Computed values

| formula | space group | system | method | remark | result |
|---|---|---|---|---|---|
| monoclinic Ga$_2$O$_3$ | - | Ga-site Sb (Sb$_{Ga}$), most stable geometry for each charge state | DD-r2SCAN | not checked against measurements | algebraically smallest eigenvalue of P$_{ij}$, the elastic dipole tensor, in the +2 charge state with E$_F$ at the valence-band edge (positive if the crystal expands) 4.6 eV; elastic dipole tensor, middle principal component, q = +2, E$_F$ at VBM, positive if the defect expands the lattice 7.2 eV; largest elastic dipole eigenvalue at charge +2, Fermi energy at the valence-band maximum (positive if the lattice expands) 8.9 eV |
| 3C-SiC | F-43m | Ni on Si's site, in its lowest form at each charge | r2SCAN | not checked against measurements | algebraically smallest eigenvalue of P$_{ij}$, the elastic dipole tensor, in the +1 charge state with E$_F$ at the valence-band edge (positive if the crystal expands) -1.3 eV; elastic dipole tensor, middle principal component, q = +1, E$_F$ at VBM, positive if the defect expands the lattice -1.3 eV; largest elastic dipole eigenvalue at charge +1, Fermi energy at the valence-band maximum (positive if the lattice expands) 5.6 eV |
| beta-Si3N4 | P63/m | O on N's site next to Si on N's site, in its lowest form at each charge | r2SCAN | not checked against measurements | lowest principal elastic dipole moment at charge 0 (positive sign: defect expands the lattice) 3.2 eV; intermediate principal elastic dipole component, charge 0 (sign convention: positive = expansive) 21.7 eV; largest principal value of the elastic dipole tensor in charge state 0 (positive for lattice expansion) 27.3 eV |
| sapphire (Al$_2$O$_3$) | - | Ru in an interstitial position (Ru$_{i}$), at the global minimum of its migration energy profile | r2SCAN | not checked against measurements | algebraically smallest eigenvalue of P$_{ij}$, the elastic dipole tensor, in the +2 charge state with E$_F$ at the valence-band edge (positive if the crystal expands) 17.2 eV; elastic dipole tensor, middle principal component, q = +2, E$_F$ at VBM, positive if the defect expands the lattice 17.2 eV; largest elastic dipole eigenvalue at charge +2, Fermi energy at the valence-band maximum (positive if the lattice expands) 40.8 eV |
| o-HfO$_2$ | Pca2$_1$ | vacancy–Si defect pair (Va$_{Hf}$–Si$_{Hf}$), at the global minimum of its migration energy profile | PBEsol | a rival form or path lies close; not checked against measurements | algebraically smallest eigenvalue of P$_{ij}$, the elastic dipole tensor, in the -4 charge state with E$_F$ at the valence-band edge (positive if the crystal expands) 12.0 eV; elastic dipole tensor, middle principal component, q = -4, E$_F$ at VBM, positive if the defect expands the lattice 17.7 eV; largest elastic dipole eigenvalue at charge -4, Fermi energy at the valence-band maximum (positive if the lattice expands) 23.5 eV |
| wurtzite GaN | - | Ga-site Sb (Sb$_{Ga}$), most stable geometry for each charge state | r2SCAN | not checked against measurements | algebraically smallest eigenvalue of P$_{ij}$, the elastic dipole tensor, in the +1 charge state with E$_F$ at the valence-band edge (positive if the crystal expands) 13.4 eV; elastic dipole tensor, middle principal component, q = +1, E$_F$ at VBM, positive if the defect expands the lattice 14.8 eV; largest elastic dipole eigenvalue at charge +1, Fermi energy at the valence-band maximum (positive if the lattice expands) 14.8 eV |
| wurtzite AlN | P6$_3$mc | Al-site Ag (Ag$_{Al}$), most stable geometry for each charge state | DD-r2SCAN | not checked against measurements | algebraically smallest eigenvalue of P$_{ij}$, the elastic dipole tensor, in the -1 charge state with E$_F$ at the valence-band edge (positive if the crystal expands) 4.2 eV; elastic dipole tensor, middle principal component, q = -1, E$_F$ at VBM, positive if the defect expands the lattice 18.8 eV; largest elastic dipole eigenvalue at charge -1, Fermi energy at the valence-band maximum (positive if the lattice expands) 18.8 eV |
| ZrHfO$_4$ | Pc | vacancy–F defect pair (Va$_{Zr}$–F$_{O}$), ordered alloy, ground-state structure in each charge state | r2SCAN | not checked against measurements | algebraically smallest eigenvalue of P$_{ij}$, the elastic dipole tensor, in the -1 charge state with E$_F$ at the valence-band edge (positive if the crystal expands) -3.3 eV; elastic dipole tensor, middle principal component, q = -1, E$_F$ at VBM, positive if the defect expands the lattice 6.8 eV; largest elastic dipole eigenvalue at charge -1, Fermi energy at the valence-band maximum (positive if the lattice expands) 14.8 eV |
| diamond cubic Si | - | Zn–As defect pair (Zn$_{Si}$–As$_{Si}$), most stable geometry for each charge state | HSE06 | the spin is unsure | algebraically smallest eigenvalue of P$_{ij}$, the elastic dipole tensor, in the +1 charge state with E$_F$ at the valence-band edge (positive if the crystal expands) 1.2 eV; elastic dipole tensor, middle principal component, q = +1, E$_F$ at VBM, positive if the defect expands the lattice 1.2 eV; largest elastic dipole eigenvalue at charge +1, Fermi energy at the valence-band maximum (positive if the lattice expands) 8.4 eV |
| ZnGaInO$_4$ | P2/m | Ga-site Rh (Rh$_{Ga}$), ordered cations, ground-state configuration in each charge state | HSE06 | the supercell may bias an open shell's anisotropy; not checked against measurements | algebraically smallest eigenvalue of P$_{ij}$, the elastic dipole tensor, in the +1 charge state with E$_F$ at the valence-band edge (positive if the crystal expands) 2.5 eV; elastic dipole tensor, middle principal component, q = +1, E$_F$ at VBM, positive if the defect expands the lattice 6.4 eV; largest elastic dipole eigenvalue at charge +1, Fermi energy at the valence-band maximum (positive if the lattice expands) 6.7 eV |
| rutile GeO$_2$ | - | vacancy–F defect pair (Va$_{Ge}$–F$_{O}$), most stable geometry for each charge state | DD-r2SCAN | the supercell may bias an open shell's anisotropy; not checked against measurements | algebraically smallest eigenvalue of P$_{ij}$, the elastic dipole tensor, in the -2 charge state with E$_F$ at the valence-band edge (positive if the crystal expands) 1.1 eV; elastic dipole tensor, middle principal component, q = -2, E$_F$ at VBM, positive if the defect expands the lattice 9.2 eV; largest elastic dipole eigenvalue at charge -2, Fermi energy at the valence-band maximum (positive if the lattice expands) 15.7 eV |
| ZrSiO4 | I41/amd | vacancy of O next to a vacancy of O, in its lowest form at each charge | HSE06 | not checked against measurements | algebraically smallest eigenvalue of P$_{ij}$, the elastic dipole tensor, in the +4 charge state with E$_F$ at the valence-band edge (positive if the crystal expands) 1.5 eV; elastic dipole tensor, middle principal component, q = +4, E$_F$ at VBM, positive if the defect expands the lattice 6.2 eV; largest elastic dipole eigenvalue at charge +4, Fermi energy at the valence-band maximum (positive if the lattice expands) 15.1 eV |